DFT results

[DFT (PBEsol)] tetragonal SrMgAg₅ (I4̄m2), under uniaxial strain of +1.5% in the [001] direction: mean density of states in a window of roughly ±0.2 eV centred on E_F = 0.400 states/eV per atom, E_strain = 1.309 meV atom⁻¹, uniaxial stress (+ tensile, − compressive) = 1.420 GPa
[DFT (PBEsol)] trigonal HfZrO (P3m1), +2.4% [0001]/[11̄00] shear strain (remark: doubtful: the k-mesh, or the interpolation on it, may be too coarse): dimensionless electron–phonon coupling λ_el-ph = 0.353, electron mean free path λ (300 K) = 7.357 nm
[DFT-LDA] cubic Rb₂SeI₆ (Fm3̄m): bulk elastic modulus = 26 GPa
[DFT (PBEsol)] trigonal Cd₃HgZn₂Te₆ (P3m1): Debye temperature from elastic wave velocities = 170.1 K
[r2SCAN meta-GGA] BaScHg2Al2 (P-3m1): lowest optical-branch frequency at the BZ center (negative for an imaginary mode) = 60.35 cm⁻¹
[N12] monoclinic Cu₂ZnGeS₃Te (Cm), +4.5% [001]/[010] shear strain: E_strain = 4.751 meV atom⁻¹, σ_shear = 1.675 GPa
[SevenNet-l3i5 (machine-learned potential)] tetragonal Ti₄Cr (I4/m): Hill-averaged shear modulus G_H = 7.25 GPa, isotropic Young's modulus in the Voigt–Reuss–Hill (VRH) scheme = 21.27 GPa, elastic tensor component C11 = 131.2 GPa, elastic tensor component C12 = 101.3 GPa, elastic tensor component C13 = 90.84 GPa, elastic tensor component C33 = 147.3 GPa
[optB88-vdW] trigonal Sn₃S₂Se₂Te₂ (P3m1) (remark: without LO-TO splitting): ω_max(Γ) = 270 cm⁻¹
[PET-MAD-S 1.6+D3(BJ) (machine-learned potential)] hexagonal TlGaSSe (P6₃mc): lowest optical-branch frequency at the BZ center (negative for an imaginary mode) = 18.54 cm⁻¹
[PBEsol+D3(BJ)] monoclinic In₂Al₂Te₃S₃ (Cm): reciprocal of the direction-averaged inverse hole effective mass = 0.456 m₀
[r2SCAN meta-GGA] NbW3Ti2C3 (P3m1): D_calc = 11.20 g/cc, nearest-neighbor distance averaged over all atoms = 2.129 Å, a-axis length = 3.043 Å, lattice parameter c = 14.35 Å, ⟨d⟩ from the Ti site to its 3 NNs = 2.123 Å
[PBEsol+DMFT] rhombohedral PtNi₃Se₆ (R3): theoretical energy band gap = 0.0 eV